DFT results

r²SCAN+rVV10 predicts that a full inhibitor layer of trimethoxy(propyl)silane (bound by Si(nPr)(OMe)3 + H* → SiC5H13O2* + CH4O) on TiN(111), with a full layer of O in the places of the next N, and H on one O in three (1.62 nm² cell, 1.8 molecules per nm²) has an E<sub>vac</sub> − E<sub>F</sub> of 3.04 eV.